When ScPtPdIn [F-43m, No. 216] is calculated with MACE-MPA-0 (machine-learned potential) (remark: without LO-TO splitting), the highest phonon wavenumber at q = 0 (without LO–TO splitting) is 186 cm-1.

We ran hybrid DFT (HSE06) on Sc3In [P6_3/mmc, No. 194] (on the lattice of Ti3In) and found that its theoretical VBM–CBM gap is 0.00 eV.